{"compound": "the first transition state in the aqueous cleavage of the Hf-O bond of Hf(OH)3-OAl(OH)2(H2O) (a cluster model of doped or mixed HfO2) by H2O2 (keeping its O-O bond)", "system": "3 further explicit waters, etchant at 1 mol/L, a path on which the metal first binds the new group; at this point: Hf-O forms", "method": "ωB97M-V/SMD//B3LYP-D4", "WBI(Hf–O, forming)": 0.09}
{"compound": "third intermediate in the aqueous cleavage of the Hf-O bond of Hf(OH)3-OTi(OH)3 (a cluster model of doped or mixed HfO2) by HF2⁻", "system": "3 further explicit waters, etchant at 1 mol/L, a path on which the metal first binds the new group; at this point: with the bond whole and a new group other than water on the metal", "method": "ωB97M-V/SMD//B3LYP-D4", "Hf(central)–O(leaving) Wiberg index": 0.51}
{"compound": "intermediate IM2 in the attack of HF on Hf(OH)3-OHf(OH)3 (a molecular model of HfO2) leading to Hf–O cleavage in water", "system": "1 further explicit water, etchant at 1 mol/L, a path on which the metal first binds the new group; at this point: with the bond whole and a new group other than water on the metal", "method": "ωB97M-V/SMD//B3LYP-D4", "Hf(central)–O(leaving) Wiberg index": 0.45, "net atomic charge of the hafnium centre from intrinsic atomic orbitals [e]": 1.85, "q_IAO(leaving O) [e]": -0.82, "new-bond Hf–F Wiberg index": 0.68}
{"compound": "HfF3–OHf(OH)3 molecule in water", "system": "dash indicates the target bond, before onset of attack", "method": "ωB97M-V/SMD//B3LYP-D4", "Hf(central)–O(leaving) Wiberg index": 1.01, "net atomic charge of the hafnium centre from intrinsic atomic orbitals [e]": 2.06, "q_IAO(leaving O) [e]": -0.85, "energy of the highest occupied molecular orbital [eV]": -11.268, "LUMO eigenvalue (state may have diffuse character) [eV]": 0.466}